Computed values

| compound | symmetry | system | expt. | theory | result |
|---|---|---|---|---|---|
| Ba₂Ag₃Se₂Te₂ | I4/mmm | - | - | r²SCAN | density of states within about 0.2 eV of the Fermi level 0.126 states/eV per atom |
| SnGeSe₃ | P-31m | - | - | rMS-RPBEl | density of states within about 0.2 eV of the Fermi level 0.412 states/eV per atom |
| ScRhIn5 | P4/mmm | +1% uniaxial strain along [100], other dimensions held | - | v2-sregTM | density of states within about 0.2 eV of the Fermi level 0.331 states/eV per atom |
| Au₂NiSn | P4/mmm | - | - | r²SCAN | density of states within about 0.2 eV of the Fermi level 0.590 states/eV per atom; mean Fermi velocity 5.664 10⁵ m/s; shear modulus (Hill average) 21.56 GPa; Young's modulus (Hill average) 61.50 GPa; elastic constant C11 167.8 GPa; elastic constant C12 130.4 GPa |
| CoNi | C2/m | - | CoNi (Fm-3m): ordered moment 1.8 μB (for Co, neutron diffraction) | PBEsol+SOC | density of states within about 0.2 eV of the Fermi level 1.112 states/eV per atom; largest spin moment on one atom 1.678 μB; largest orbital moment on one atom, in size 0.071 μB |
| VCu3 | Pm-3m | on the lattice of VIr3 | - | r²SCAN | density of states within about 0.2 eV of the Fermi level 0.492 states/eV per atom; mean Fermi velocity 4.184 10⁵ m/s; spin polarisation near the Fermi level 2.49 %; largest spin moment on one atom 2.460 μB |
| V₇Co | Im-3m | - | - | r2SCAN+rVV10 | density of states within about 0.2 eV of the Fermi level 1.209 states/eV per atom |
| HfIr₅Al₄ | P4/mmm | uniaxial [001] strain of +2.25%, laterally clamped | - | r²SCAN | density of states within about 0.2 eV of the Fermi level 0.179 states/eV per atom; energy relative to the unstrained cell 8.584 meV/atom; uniaxial stress, positive in tension 8.431 GPa |